Within DFT-HSE06, CaC₂ in C2/c, #15 (with the lattice vectors of SrC₂) is found to have a calculated direct gap E_g,dir of 4.383 eV. Within DFT-HSE06, Cd2Mg3ZnS6 in P1 is found to have a calculated direct gap E_g,dir of 3.305 eV, a hole conductivity effective mass (directional harmonic mean) of 0.626 m_e, a Hill-averaged shear modulus G_H of 21.80 GPa, an E_VRH of 58.49 GPa, an isotropic Poisson ratio (VRH) of 0.341 and an aggregate compressional wave velocity V_P of 5.214 km/s.